First-principles data

DFT (r2SCAN) run on Si3Ge (P-4m2) with a substitutional Al concentration of 7.5×10²⁰/cm³ (2.08% of Si lattice sites), ordered alloy, periodic array of neutral dopants, site beside 2 Si and 2 Ge, at the undoped r2SCAN lattice, site symmetry mm2, no spin-orbit coupling (remark: the same calculation in HSE06 missed its lab check; another form is close in energy, and other methods may prefer it) finished: c-axis optical effective mass of the pure host with the Fermi level rigidly shifted to give the same hole density = 0.343 mₑ, m_opt,⊥c of the pristine host under rigid-band hole doping to the same carrier concentration = 0.344 mₑ
r²SCAN + transition-state theory run on interstitial H in amorphous In-Ga-Zn oxide (In:Ga:Zn = 3:1:2), 168-atom sample no. 6 (remark: a learned potential made the glass; not checked against measurements) finished: DH/DD at 100 °C = 1.2, DH/DD at 200 °C = 1.2, DH/DD at 300 °C = 1.2, DH/DD at 400 °C = 1.2
RPBE//rev-vdW-DF2 run on reaction Al(Me-amd)(CH3)2* → Al(Me-amd)(CH3)* + CH3* on Al-terminated RuAl(100), Me-amd: N,N'-dimethylacetamidinate (remark: this method puts whole depositions too far uphill) finished: ΔE of reaction with adsorbates at infinite separation = -0.24 eV
r²SCAN + defect scattering theory run on titanium monosilicide (TiSi) in Pnma, #62, substitutional aluminum on the silicon site (Al(Si)) (remark: not checked against measurements; only the initial slope, as a whole at.% may add far less) finished: average residual resistivity per at.% over crystal directions, dilute limit = 5.38 μΩ cm per at.%, specific residual resistivity along the a axis (dilute limit) = 5.69 μΩ cm per at.%, residual resistivity increase per at.% of defects along [010], dilute limit = 5.41 μΩ cm per at.%, specific residual resistivity along the c axis (dilute limit) = 5.05 μΩ cm per at.%
r²SCAN+rVV10 run on N2 precursor or reactant on a dried a-SiO2 film surface with strained, exposed Si and 1.4 free OH/nm², coverage 0.69 × 10¹⁴ cm⁻², molecular state (remark: one small patch, and a learned potential made the glass; the surface is metastable, as it has a lower form) finished: closest H···N hydrogen-bonding contact, surface O-H as donor = 2.29 Å, largest change in d(N–N) from the free to the adsorbed molecule = 0.000 Å
PBE0-D3(BJ)//ωB97X-D3(BJ) run on gaseous RhCp(CO)2, name: dicarbonyl(cyclopentadienyl)rhodium (remark: not checked against measurements) finished: first vertical ionization energy = 7.61 eV, adiabatic ionisation potential (AIP) = 7.38 eV, adiabatic electron affinity = 0.56 eV, vertical detachment energy of the anion = 1.38 eV
scalar-relativistic r²SCAN run on isolated neutral N–Ni atom pair, lowest state found, referenced to the free atoms (remark: not checked against measurements) finished: interaction energy ΔE_int at 0.125 Å = 9501.8 eV, interaction energy ΔE_int at 0.15 Å = 6876.2 eV, interaction energy ΔE_int at 0.2 Å = 3897.3 eV, interaction energy ΔE_int at 0.25 Å = 2401.7 eV, interaction energy ΔE_int at 0.3 Å = 1587.7 eV, interaction energy ΔE_int at 0.35 Å = 1105.2 eV
HSE06 on r²SCAN geometries run on amorphous In-Ga-Zn oxide (In:Ga:Zn = 1:3:6), Zn atom (neighbours O at 1.92, 2.00 and 2.02 Å; H at 1.61 Å; nearest metal Zn at 2.88 Å; 1.61 Å from the defect) at interstitial H (charge -1; as H on metal; nearest metals Zn at 1.6 Å, Zn at 1.6 Å, In at 2.7 Å, Zn at 3.1 Å and Zn at 3.2 Å) (remark: such values missed their lab check; a learned potential made the glass; usually not the lowest form at this charge; includes a lasting rearrangement of the glass) finished: ⁶⁷Zn quadrupole coupling C_Q (eQV_zz/h) = 11.1 MHz, asymmetry ηQ of the quadrupole coupling tensor = 0.88
RPBE//rev-vdW-DF2 run on N(CH3)2 ligand loss from Al(N(CH3)2)Br* to give AlBr* and N(CH3)2* on the Al-terminated γ-TiAl(110) surface finished: activation energy from the adsorbed reactant = 0.85 eV
HSE06 ΔSCF on r²SCAN+rVV10 geometries run on clean amorphous InGaZnO4, C atom (bonded to O and Co, and to O of the surface) of intact adsorbed CoCp(CO)2, θ = 0.86 nm⁻² (remark: not checked against measurements; one small patch, and a learned potential made the glass; a bond of the surface opens; less sure, as electrons probably drifted into a level that the hole pulls down) finished: core-level C 1s binding-energy shift (relative to C bonded to O and Co in gaseous CoCp(CO)2) = 0.39 eV
rev-vdW-DF2 run on atomic Si adsorbed on Si-terminated CoSi2(111) precovered with 16.1 Si per nm², surface cell area 1.49 nm² (remark: this method missed its lab check on clean surfaces) finished: reaction energy of formation from gaseous SiH4 and gaseous H2 = 0.26 eV
scalar-relativistic PBE0 run on isolated neutral Hf–Au atom pair, lowest state found, referenced to the free atoms (remark: not checked against measurements) finished: interaction energy ΔE_int at 0.45 Å = 7516.3 eV, interaction energy ΔE_int at 0.5 Å = 5288.9 eV, interaction energy ΔE_int at 0.6 Å = 2674.6 eV, interaction energy ΔE_int at 0.7 Å = 1461.7 eV, interaction energy ΔE_int at 0.8 Å = 835.0 eV, interaction energy ΔE_int at 0.9 Å = 491.6 eV